Computed values

PBEsol on HSE06 geometries predicts that Ge replacing Y next to F replacing O in cubic yttrium(III) oxide (charge -1, spin 1/2, on the Y site with 6 O at a mean 2.28 Å, about C1 symmetry, nucleus: Y with 6 O at 2.28 to 2.32 Å, 3.29 Å from the atom with the most spin) (remark: the isotropic part lacks core polarization) has an A_iso(⁸⁹Y) of -1.84 MHz and an axial component b of the ⁸⁹Y hyperfine tensor (where A∥ = a + 2b) of -0.79 MHz.

r²SCAN on HSE06 geometries gives Y replacing Hf next to La replacing Zr in ordered Hf0.5Zr0.5O2 [Pc, #7] (polar orthorhombic phase, Hf and Zr in alternate (001) planes, charge -1, spin 1/2, about C1 symmetry, nucleus: Y with 7 O at 2.19 to 2.31 Å, part of the defect, 4.5 Å from the atom with the most spin) (remark: this charge is never the stable one; the isotropic part lacks core polarization) an A_iso(⁸⁹Y) of -0.08 MHz and an axial component b of the ⁸⁹Y hyperfine tensor (where A∥ = a + 2b) of -0.05 MHz.